crystal & system & method & Bader charge of the reacting H atom at the transition state [e] & Bader charge of the reacting Co atom at the transition state [e] \\
\hline
β-Si$_3$N$_4$(0001) with 6.0 surface NH$_2$ and 6.0 surface NH species per square nanometre & reaction N-H* + Co(iPr-amd)2 → N-Co(iPr-amd)* + HiPr-amd (first ligand exchange; iPr-amd = N,N'-diisopropylacetamidinato), surface cell area 1.50 nm² & r²SCAN+rVV10 & 0.52 & 1.21 \\